Relaxed structures from a DFT study of SiHOCH(CH3)2 adsorbed on Si/Ti-terminated Ti5Si3(0001)

They can include metastable forms and reference structures, such as a clean host or a free molecule. Learned potentials proposed many of the starting structures, and made any amorphous part.

A slab (C3H8OSi37Ti54, net moment 2.7 μB), relaxed in rev-vdW-DF2 with the first 48 atoms held:
103
Lattice="12.894 0 0 -6.447 11.1665 0 0 0 25" pbc="T T F"
Si 6.447 0.807 6
Si 2.525 1.458 6
Si 10.369 1.458 6
Ti 0 1.858 6
Ti 4.838 2.793 6
Ti 8.056 2.793 6
Si 0 4.529 6
Si 3.922 5.18 6
Si 8.972 5.18 6
Ti 6.447 5.58 6
Ti -1.609 6.515 6
Ti 1.609 6.515 6
Si 6.447 8.251 6
Si -2.525 8.902 6
Si 2.525 8.902 6
Ti 0 9.303 6
Ti -4.838 10.237 6
Ti 4.838 10.237 6
Ti 4.298 0 7.276
Ti 8.596 0 7.276
Ti -2.149 3.722 7.276
Ti 2.149 3.722 7.276
Ti -4.298 7.444 7.276
Ti 4.298 7.444 7.276
Ti 1.609 0.929 8.552
Ti 11.285 0.929 8.552
Ti 6.447 1.864 8.552
Si 3.922 2.264 8.552
Si 8.972 2.264 8.552
Si 0 2.915 8.552
Ti 4.838 4.651 8.552
Ti 8.056 4.651 8.552
Ti 0 5.586 8.552
Si -2.525 5.987 8.552
Si 2.525 5.987 8.552
Si 6.447 6.637 8.552
Ti -1.609 8.373 8.552
Ti 1.609 8.373 8.552
Ti 6.447 9.308 8.552
Si -3.922 9.709 8.552
Si 3.922 9.709 8.552
Si 0 10.36 8.552
Ti 4.298 0 9.829
Ti 8.596 0 9.829
Ti -2.149 3.722 9.829
Ti 2.149 3.722 9.829
Ti -4.298 7.444 9.829
Ti 4.298 7.444 9.829
Ti -0.003 1.832 11.038
Ti -4.872 10.256 11.047
Ti 4.869 10.256 11.034
Si 6.447 0.784 11.076
Si 2.551 1.474 11.102
Si 10.341 1.473 11.111
Ti 4.866 2.808 11.082
Ti 8.031 2.811 11.084
Si 0.001 4.486 11.114
Si 3.9 5.19 11.079
Si 9.003 5.195 11.09
Ti 6.451 5.541 11.082
Ti -1.58 6.534 11.086
Ti 1.586 6.532 11.086
Si 6.446 8.214 11.141
Si -2.567 8.928 11.119
Si 2.57 8.929 11.126
Ti 0.001 9.274 11.086
Ti 4.334 0.027 12.532
Ti 8.555 0.033 12.53
Ti 2.178 3.732 12.538
Ti 10.73 3.715 12.547
Ti 4.301 7.392 12.534
Ti 8.59 7.422 12.544
Ti 1.632 0.935 13.526
Ti 11.316 0.877 13.521
Ti 6.456 1.846 13.47
Ti 4.814 4.664 13.472
Ti 8.085 4.654 13.472
Ti -0.001 5.576 13.478
Ti -1.613 8.372 13.481
Ti 1.599 8.363 13.479
Si 3.88 9.692 13.524
Si 0.011 2.908 13.604
Ti 6.425 9.312 13.626
Si -3.906 9.719 13.574
Si 3.972 2.292 13.688
Si 8.946 2.28 13.697
Si -2.49 6 13.689
Si 2.482 6.002 13.706
Si 6.45 6.577 13.672
Si -0.001 10.313 13.705
Si 0.167 0.172 15.344
H 11.541 0.63 15.501
O 6.383 9.603 15.654
H 7.283 7.871 16.28
H 4.851 7.801 16.777
C 6.799 8.736 16.765
H -4.212 9.771 17.082
C 5.539 8.289 17.482
C -5.092 9.444 17.655
H 5.027 9.151 17.936
H -5.542 10.324 18.139
H 5.79 7.572 18.278
H -4.756 8.753 18.442

A slab (C3H8OSi37Ti54, net moment 0.4 μB), relaxed in rev-vdW-DF2 with the first 48 atoms held:
103
Lattice="12.894 0 0 -6.447 11.1665 0 0 0 25" pbc="T T F"
Si 6.447 0.807 6
Si 2.525 1.458 6
Si 10.369 1.458 6
Ti 0 1.858 6
Ti 4.838 2.793 6
Ti 8.056 2.793 6
Si 0 4.529 6
Si 3.922 5.18 6
Si 8.972 5.18 6
Ti 6.447 5.58 6
Ti -1.609 6.515 6
Ti 1.609 6.515 6
Si 6.447 8.251 6
Si -2.525 8.902 6
Si 2.525 8.902 6
Ti 0 9.303 6
Ti -4.838 10.237 6
Ti 4.838 10.237 6
Ti 4.298 0 7.276
Ti 8.596 0 7.276
Ti -2.149 3.722 7.276
Ti 2.149 3.722 7.276
Ti -4.298 7.444 7.276
Ti 4.298 7.444 7.276
Ti 1.609 0.929 8.552
Ti 11.285 0.929 8.552
Ti 6.447 1.864 8.552
Si 3.922 2.264 8.552
Si 8.972 2.264 8.552
Si 0 2.915 8.552
Ti 4.838 4.651 8.552
Ti 8.056 4.651 8.552
Ti 0 5.586 8.552
Si -2.525 5.987 8.552
Si 2.525 5.987 8.552
Si 6.447 6.637 8.552
Ti -1.609 8.373 8.552
Ti 1.609 8.373 8.552
Ti 6.447 9.308 8.552
Si -3.922 9.709 8.552
Si 3.922 9.709 8.552
Si 0 10.36 8.552
Ti 4.298 0 9.829
Ti 8.596 0 9.829
Ti -2.149 3.722 9.829
Ti 2.149 3.722 9.829
Ti -4.298 7.444 9.829
Ti 4.298 7.444 9.829
Ti 4.873 2.814 11.044
Ti 8.036 2.808 11.037
Ti 6.447 5.542 11.034
Si 6.448 0.776 11.104
Si 2.57 1.482 11.12
Si 10.332 1.478 11.113
Ti 0.002 1.825 11.087
Si -0.004 4.495 11.089
Si 3.889 5.2 11.143
Si 8.998 5.195 11.109
Ti -1.582 6.528 11.085
Ti 1.572 6.532 11.083
Si 6.448 8.197 11.127
Si -2.546 8.914 11.076
Si 2.544 8.916 11.079
Ti -0.001 9.271 11.081
Ti 4.864 10.249 11.088
Ti -4.863 10.25 11.084
Ti -2.147 3.74 12.547
Ti 2.127 3.739 12.542
Ti -4.246 7.46 12.53
Ti 4.25 7.47 12.535
Ti -2.143 11.122 12.531
Ti 2.143 11.136 12.537
Ti 1.608 0.93 13.478
Ti 11.274 0.936 13.479
Ti 6.436 1.853 13.526
Ti 7.999 4.647 13.52
Ti -0.012 5.557 13.474
Si 6.454 6.683 13.518
Ti -1.628 8.375 13.469
Ti 1.632 8.39 13.472
Ti 6.444 9.323 13.48
Si 3.92 2.247 13.565
Si 8.96 2.258 13.603
Ti 4.846 4.672 13.631
Si -0.007 2.876 13.692
Si -2.497 6.002 13.701
Si 2.47 6.014 13.675
Si -3.961 9.732 13.703
Si 3.957 9.739 13.708
Si -0.002 10.307 13.688
Si 6.506 3.494 15.36
H 7.667 4.581 15.496
O 5.127 4.589 15.643
H 2.931 3.25 16.422
H 3.624 5.628 16.534
C 4.334 4.844 16.847
C 3.576 3.591 17.245
H 4.272 2.779 17.507
H 5.803 6.263 17.567
C 5.256 5.38 17.926
H 2.942 3.802 18.119
H 5.985 4.612 18.229
H 4.672 5.666 18.812

A slab (C3H8OSi37Ti54, net moment 0.4 μB), relaxed in rev-vdW-DF2 with the first 48 atoms held:
103
Lattice="12.894 0 0 -6.447 11.1665 0 0 0 25" pbc="T T F"
Si 6.447 0.807 6
Si 2.525 1.458 6
Si 10.369 1.458 6
Ti 0 1.858 6
Ti 4.838 2.793 6
Ti 8.056 2.793 6
Si 0 4.529 6
Si 3.922 5.18 6
Si 8.972 5.18 6
Ti 6.447 5.58 6
Ti -1.609 6.515 6
Ti 1.609 6.515 6
Si 6.447 8.251 6
Si -2.525 8.902 6
Si 2.525 8.902 6
Ti 0 9.303 6
Ti -4.838 10.237 6
Ti 4.838 10.237 6
Ti 4.298 0 7.276
Ti 8.596 0 7.276
Ti -2.149 3.722 7.276
Ti 2.149 3.722 7.276
Ti -4.298 7.444 7.276
Ti 4.298 7.444 7.276
Ti 1.609 0.929 8.552
Ti 11.285 0.929 8.552
Ti 6.447 1.864 8.552
Si 3.922 2.264 8.552
Si 8.972 2.264 8.552
Si 0 2.915 8.552
Ti 4.838 4.651 8.552
Ti 8.056 4.651 8.552
Ti 0 5.586 8.552
Si -2.525 5.987 8.552
Si 2.525 5.987 8.552
Si 6.447 6.637 8.552
Ti -1.609 8.373 8.552
Ti 1.609 8.373 8.552
Ti 6.447 9.308 8.552
Si -3.922 9.709 8.552
Si 3.922 9.709 8.552
Si 0 10.36 8.552
Ti 4.298 0 9.829
Ti 8.596 0 9.829
Ti -2.149 3.722 9.829
Ti 2.149 3.722 9.829
Ti -4.298 7.444 9.829
Ti 4.298 7.444 9.829
Ti 4.871 2.812 11.034
Ti 8.034 2.803 11.037
Ti 6.446 5.54 11.045
Si 6.447 0.776 11.109
Si 2.572 1.484 11.127
Si 10.333 1.48 11.114
Ti 0.003 1.83 11.088
Si -0.003 4.506 11.079
Si 3.889 5.198 11.143
Si 8.999 5.194 11.104
Ti -1.582 6.532 11.081
Ti 1.576 6.539 11.083
Si 6.449 8.201 11.12
Si -2.545 8.914 11.076
Si 2.552 8.922 11.089
Ti 0.002 9.272 11.085
Ti -4.862 10.253 11.084
Ti 4.868 10.252 11.087
Ti -2.125 3.742 12.537
Ti 2.103 3.75 12.535
Ti -4.257 7.461 12.531
Ti 4.273 7.455 12.543
Ti -2.137 11.113 12.53
Ti 2.135 11.156 12.547
Ti 1.595 0.924 13.48
Ti 11.274 0.935 13.479
Ti 6.423 1.915 13.52
Si 3.886 2.235 13.518
Ti 8.059 4.665 13.526
Ti -0.002 5.558 13.472
Ti -1.62 8.389 13.469
Ti 1.629 8.397 13.474
Ti 6.445 9.308 13.478
Si 8.972 2.278 13.602
Ti 4.825 4.633 13.63
Si 6.461 6.648 13.567
Si -0.008 2.871 13.708
Si -2.48 6.014 13.687
Si 2.475 6.02 13.675
Si -3.962 9.731 13.703
Si 3.953 9.734 13.692
Si 0.001 10.328 13.701
Si 6.675 3.783 15.362
H 6.313 2.234 15.494
O 5.036 4.43 15.64
H 3.375 5.2 16.525
H 5.104 6.977 16.483
C 4.403 4.962 16.848
C 5.113 6.228 17.289
H 3.882 2.966 17.509
H 6.158 6.016 17.562
C 4.375 3.867 17.899
H 5.399 3.603 18.21
H 4.604 6.655 18.165
H 3.825 4.212 18.786

A slab (C3H8OSi37Ti54, net moment 0.5 μB), relaxed in rev-vdW-DF2 with the first 48 atoms held:
103
Lattice="12.894 0 0 -6.447 11.1665 0 0 0 25" pbc="T T F"
Si 6.447 0.807 6
Si 2.525 1.458 6
Si 10.369 1.458 6
Ti 0 1.858 6
Ti 4.838 2.793 6
Ti 8.056 2.793 6
Si 0 4.529 6
Si 3.922 5.18 6
Si 8.972 5.18 6
Ti 6.447 5.58 6
Ti -1.609 6.515 6
Ti 1.609 6.515 6
Si 6.447 8.251 6
Si -2.525 8.902 6
Si 2.525 8.902 6
Ti 0 9.303 6
Ti -4.838 10.237 6
Ti 4.838 10.237 6
Ti 4.298 0 7.276
Ti 8.596 0 7.276
Ti -2.149 3.722 7.276
Ti 2.149 3.722 7.276
Ti -4.298 7.444 7.276
Ti 4.298 7.444 7.276
Ti 1.609 0.929 8.552
Ti 11.285 0.929 8.552
Ti 6.447 1.864 8.552
Si 3.922 2.264 8.552
Si 8.972 2.264 8.552
Si 0 2.915 8.552
Ti 4.838 4.651 8.552
Ti 8.056 4.651 8.552
Ti 0 5.586 8.552
Si -2.525 5.987 8.552
Si 2.525 5.987 8.552
Si 6.447 6.637 8.552
Ti -1.609 8.373 8.552
Ti 1.609 8.373 8.552
Ti 6.447 9.308 8.552
Si -3.922 9.709 8.552
Si 3.922 9.709 8.552
Si 0 10.36 8.552
Ti 4.298 0 9.829
Ti 8.596 0 9.829
Ti -2.149 3.722 9.829
Ti 2.149 3.722 9.829
Ti -4.298 7.444 9.829
Ti 4.298 7.444 9.829
Ti 4.874 2.812 11.049
Ti 8.023 2.812 11.037
Ti 6.45 5.557 11.035
Si 2.567 1.483 11.117
Si 10.323 1.485 11.125
Ti -0.001 1.829 11.086
Si 0 4.504 11.078
Si 3.895 5.197 11.102
Si 8.999 5.195 11.106
Ti -1.584 6.531 11.085
Ti 1.579 6.529 11.079
Si 6.446 8.209 11.113
Si -2.556 8.915 11.087
Si 2.546 8.91 11.076
Ti -0.004 9.26 11.076
Ti -4.866 10.255 11.087
Ti 4.861 10.254 11.09
Si 6.448 0.768 11.159
Ti 2.116 3.744 12.532
Ti -2.112 3.754 12.53
Ti -4.281 7.437 12.546
Ti 4.268 7.458 12.537
Ti -2.152 11.138 12.541
Ti 2.155 11.111 12.533
Ti 1.613 0.926 13.479
Ti 11.292 0.92 13.48
Si 9.008 2.247 13.526
Ti 4.825 4.647 13.518
Ti 8.023 4.603 13.511
Ti -0.008 5.566 13.47
Ti -1.638 8.374 13.469
Ti 1.633 8.381 13.468
Ti 6.448 9.296 13.479
Si 3.911 2.27 13.574
Si 6.435 6.63 13.6
Ti 6.469 1.843 13.674
Si 0 2.868 13.702
Si -2.498 6.001 13.698
Si 2.479 6.009 13.683
Si -3.96 9.72 13.695
Si 3.966 9.723 13.716
Si -0.003 10.296 13.653
Si 6.287 3.92 15.355
H 7.806 4.389 15.489
O 6.532 2.196 15.699
H 4.926 0.071 16.255
H 1.084 10.951 16.395
H 4.203 1.571 16.895
C 5.01 0.837 17.041
C 6.368 1.512 16.991
H 8.493 1.108 17.105
C 7.54 0.565 17.171
H 6.415 2.31 17.75
H 4.868 0.354 18.019
H 7.479 0.079 18.155
